* ordered Ba$_{0.5}$Sr$_{0.5}$AgP in P$\bar{3}$m1, #164: DFT (PBEsol) lowest Γ-point phonon frequency excluding acoustic modes (imaginary reported as negative) 77.24 cm⁻¹
* intermetallic HfZrPdZn in P4mm, #99: PET-OMat-S (machine-learned potential) formation energy per atom -0.4 eV atom⁻¹